Simulation summary

## shandite Co₃In₂S₂, neutral Nᵢ, supercell size: 28 atoms
PBEsol results
density of states within about 0.4 eV of the Fermi energy: 0.555 states/eV per atom

## wurtzite MgSe [P63mc], (10-10) surface, 14.6 Å film
HSE06@PBE results
calculated direct gap E_g,dir: 3.553 eV
measured: bulk MgSe (zinc blende, F-43m): band gap 4.05 eV (300 K)